PBEsol on HSE06 geometries gives La on Zr's site next to Si on Zr's site in monoclinic ZrO2 in P21/c (charge 0, spin 1/2, about C1 symmetry, nucleus: Zr with 7 O at 2.06 to 2.28 Å, 2.19 Å from the atom with the most spin) (remark: a lower, rearranged state exists) an e²qQ/h (⁹¹Zr) of 10.3 MHz and an integrated spin magnetization in the atom's Voronoi volume of 0.000 electrons.